Within LDA, cubic BAs (F-43m) (-1.2% biaxial strain in the (001) plane) is found to have a hole effective mass (harmonic mean over directions) of 0.232 m₀.

cubic perovskite cesium cadmium fluoride was studied in PBEsol (remark: doubtful), where its hole effective mass (harmonic mean over directions) equals 1.020 m₀.

Within WC, ordered Ge0.25Si0.75 (P3m1) (biaxially strained by +1.6% in the (0001) plane) is found to have a hole effective mass (harmonic mean over directions) of 0.183 m₀.

cubic perovskite RbZnF3 (Pm-3m) was studied in PBEsol (remark: doubtful), where its hole effective mass (harmonic mean over directions) equals 1.094 m₀.

carbon (Fd-3m) (biaxially strained by -0.8% in the (001) plane) was studied in PBEsol, where its hole effective mass (harmonic mean over directions) equals 0.337 m₀, its E_strained − E_unstrained equals 3.614 meV/atom and its half-trace of the in-plane stress tensor (compression negative) equals -9.717 GPa. Experiment gives unstrained C (diamond, Fd-3m) a hole mass of 1.1 m_e (300 K).

GaAl2As2Sb (I-4m2) was studied in LDA, where its hole effective mass (harmonic mean over directions) equals 0.161 m₀, its shear modulus (VRH average) equals 37.28 GPa, its Hill Young's modulus E_H equals 94.59 GPa, its elastic tensor component C11 equals 125.4 GPa and its elastic tensor component C12 equals 27.81 GPa.

Within WC+SOC, fluorite cerium(IV) oxide is found to have a hole effective mass (harmonic mean over directions) of 1.401 m₀.

Within LDA, rock-salt calcia (Fm-3m) (P = 8 GPa) is found to have a hole effective mass (harmonic mean over directions) of 0.779 m₀, a shear modulus (VRH average) of 99.18 GPa, a Hill Young's modulus E_H of 247.7 GPa, an elastic tensor component C11 of 342.4 GPa and an elastic tensor component C12 of 75.33 GPa. As measured, CaO (Fm-3m) at ambient pressure has a Young's modulus of 200 GPa (ceramic). As measured, CaO (NaCl type, Fm-3m) at ambient pressure has a C11 of 223 GPa (single crystal, 298 K, adiabatic). As measured, CaO (lime, Fm-3m) at ambient pressure has a shear modulus of 80.59 GPa (298 K). As measured, CaO (rock salt, Fm-3m) at ambient pressure has a C12 of 57.81 GPa (298 K, sound velocities).

NaNCO (R3m) was studied in mBJ, where its hole effective mass (harmonic mean over directions) equals 3.247 m₀.

Within PBE, AlInN2 (R-3m) (remark: doubtful) is found to have a hole effective mass (harmonic mean over directions) of 0.710 m₀.

Within LAK, InAl2As3 (P3m1) is found to have a hole effective mass (harmonic mean over directions) of 0.243 m₀.

perovskite potassium trifluorozincate (Pm-3m) was studied in PBEsol (remark: doubtful), where its hole effective mass (harmonic mean over directions) equals 1.137 m₀.

Within PBE+D3(BJ), ordered AlP0.5As0.5 (P-4m2) (biaxially strained by -1% in the (001) plane) is found to have a hole effective mass (harmonic mean over directions) of 0.293 m₀, an E_strained − E_unstrained of 1.640 meV/atom and a half-trace of the in-plane stress tensor (compression negative) of -1.224 GPa.

hexagonal sodium antimonide (P6_3/mmc) (+2% (0001) biaxial strain, out-of-plane dimension fixed) was studied in r2SCAN, where its hole effective mass (harmonic mean over directions) equals 0.341 m₀, its E_strained − E_unstrained equals 3.633 meV/atom and its half-trace of the in-plane stress tensor (compression negative) equals 1.055 GPa.

Within PBE+D4, ZnTe (F-43m) is found to have a hole effective mass (harmonic mean over directions) of 0.190 m₀. As measured, it has a hole mass of 0.6 m_e (zincblende).

Within PBEsol, w-boron nitride (P6_3mc) (biaxially strained by -0.8% in the (11-20) plane) is found to have a hole effective mass (harmonic mean over directions) of 0.691 m₀, a shear modulus (VRH average) of 398.2 GPa, a Hill Young's modulus E_H of 900.3 GPa, an E_strained − E_unstrained of 2.524 meV/atom and a half-trace of the in-plane stress tensor (compression negative) of -8.508 GPa. Experimentally, unstrained BN (cubic, F-43m) has a shear modulus of 409 GPa. Experimentally, unstrained BN (α, P63/mmc) has a Young's modulus of 33.73 GPa (ceramic, 298 K, hot-pressed, perpendicular to pressing direction).

Within r2SCAN, ordered Sn0.5Si0.5O2 (I-4) (remark: doubtful) is found to have a hole effective mass (harmonic mean over directions) of 4.651 m₀.

LiYS2 (R-3m) (constrained to the LiYSe2 lattice) was studied in LDA, where its hole effective mass (harmonic mean over directions) equals 0.855 m₀.

Within GLLB-SC, Ga3AlAs4 (I-42m) is found to have a hole effective mass (harmonic mean over directions) of 0.159 m₀.

SrCP2 (R-3m) was studied in GLLB-SC, where its hole effective mass (harmonic mean over directions) equals 0.374 m₀.

RbO (P6_3/mmc) was studied in PBEsol (remark: doubtful), where its hole effective mass (harmonic mean over directions) equals 2.128 m₀.

ordered AlP0.5Sb0.5 (P-4m2) was studied in WC, where its hole effective mass (harmonic mean over directions) equals 0.236 m₀.

AlBP2 (P3m1) was studied in PBEsol, where its hole effective mass (harmonic mean over directions) equals 0.408 m₀.

vacancy-ordered double perovskite Rb2TiCl6 (Fm-3m) was studied in PBEsol (remark: doubtful), where its hole effective mass (harmonic mean over directions) equals 1.504 m₀.